First-principles data

| compound | space group | case | functional | result |
|---|---|---|---|---|
| Na2AuSb | Cmcm | interstitial Na, in the growth that favours it most | r2SCAN+rVV10 with HSE06 band edges | defect formation energy at mid-gap 0.68 eV |
| clinopyroxene zinc metasilicate | - | P incorporated on the Si sublattice (PSi) | r2SCAN with HSE06 band edges | N_unpaired (q = +1) 0.00; N_unpaired (q = 0) 1; N_unpaired (q = -1) 0.00 |